First-principles data

At the r2SCAN level, zinc blende Si₀.₅Sn₀.₅ shows a total-energy difference E − E_P3m1 of 0.87 meV atom⁻¹. At the PET-OMat-S (machine-learned potential) level, wurtzite ZnS (initial structure: wurtzite) shows a total-energy difference E − E_P3m1 of 2.12 meV atom⁻¹.